Simulation summary

| crystal | symmetry | functional | result |
|---|---|---|---|
| trigonal Y7Rh6Sn23 | P-3m1, trigonal | r2SCAN | average Bader volume of Y 16.5 Å³; average Bader volume of Rh 21.5 Å³; average Bader volume of Sn 25.7 Å³ |
| orthorhombic V12ZnAl3 | Pmmm, orthorhombic | r2SCAN | average Bader volume of V 13.2 Å³; average Bader volume of Zn 16.4 Å³; average Bader volume of Al 14.6 Å³ |
| hexagonal Co7P4 | P-6m2, hexagonal | r2SCAN | average Bader volume of Co 9.8 Å³; average Bader volume of P 12.7 Å³ |
| tetragonal Sr2GdCu2NbO8 | I4/mcm, tetragonal | r2SCAN+U | average Bader volume of Sr 16.2 Å³; average Bader volume of Gd 13.6 Å³; average Bader volume of Cu 9.5 Å³; average Bader volume of Nb 8.8 Å³; average Bader volume of O 12.6 Å³ |
| Pt6AuGa | P4/mmm | r2SCAN | average Bader volume of Pt 16.2 Å³; average Bader volume of Au 15.7 Å³; average Bader volume of Ga 10.0 Å³ |
| C18H24K2O8S2 | P-1 | r2SCAN+rVV10 | average Bader volume of K 19.4 Å³; average Bader volume of H 5.9 Å³; average Bader volume of C 9.9 Å³; average Bader volume of O 18.2 Å³; average Bader volume of S 5.1 Å³ |
| gamma-chlorpropamide (C10H13ClN2O3S) | - | r2SCAN+rVV10 | average Bader volume of C 9.6 Å³; average Bader volume of H 5.9 Å³; average Bader volume of O 17.6 Å³; average Bader volume of N 13.7 Å³; average Bader volume of S 5.6 Å³; average Bader volume of Cl 31.0 Å³ |
| Li2UF6 | P-31m | r2SCAN+U | average Bader volume of Li 2.8 Å³; average Bader volume of U 17.1 Å³; average Bader volume of F 14.3 Å³ |
| orthorhombic Ti6NiC4 | Cmcm, orthorhombic | r2SCAN | average Bader volume of Ti 9.1 Å³; average Bader volume of Ni 20.2 Å³; average Bader volume of C 13.0 Å³ |
| monoclinic La4NiGa | C2/c, monoclinic | r2SCAN | average Bader volume of La 29.9 Å³; average Bader volume of Ni 22.6 Å³; average Bader volume of Ga 34.0 Å³ |
| Ti6Sn5 | P63/mmc | r2SCAN | average Bader volume of Ti 12.8 Å³; average Bader volume of Sn 26.9 Å³ |
| CaLaRhGa | Amm2 | r2SCAN | average Bader volume of Ca 15.4 Å³; average Bader volume of La 25.1 Å³; average Bader volume of Rh 29.9 Å³; average Bader volume of Ga 29.1 Å³ |